{"compound": "Sn(C2H4NO2)(OH)5²⁻ (aq)", "system": "octahedral, singlet, ligand bound by 1 amine N; ligand, in any protonation state: glycinate", "method": "B3LYP-D4/C-PCM with no outer waters", "bond length from Sn to the ligand's amine N [Å]": 2.329, "shortest bond length from Sn to hydroxide [Å]": 2.065, "longest bond length from Sn to hydroxide [Å]": 2.084}